With GGA-PBEsol, we obtain for Nb_2 cluster on β-Si3N4(10-10) with 4.5 NH2 and 4.5 NH groups per nm² (lowest form found, unreacted with the surface) (remark: the same calculation in r2SCAN+rVV10 missed its lab check; may include a change of the surface itself; rests on an intact structure that is metastable against reacting with the surface) an average adatom–adatom binding energy per atom of the cluster, isolated-adatom reference (positive = attractive) of 1.92 eV, a dissociation energy for loss of one atom as an isolated adatom of 3.85 eV and a formation energy per atom with respect to bulk metal of 3.90 eV.
With RPBE, we obtain for a 3-atom Re cluster on bare NiAl(110) (lowest form found, unreacted with the surface) (remark: the same calculation in r2SCAN+rVV10 missed its lab check) an average adatom–adatom binding energy per atom of the cluster, isolated-adatom reference (positive = attractive) of 1.26 eV, a dissociation energy for loss of one atom as an isolated adatom of 2.20 eV, a formation energy per atom with respect to bulk metal of 2.43 eV and an Eb/n relative to isolated gas-phase atoms (positive = bound) of 4.61 eV.